HfFeRuSn [#216]
functional: r²SCAN
shear modulus: 109 GPa
E: 271 GPa
Poisson's ratio (μ): 0.24
density: 12 g/cm^3
bulk modulus −V(∂P/∂V): 176 GPa
universal elastic anisotropy index: 0.01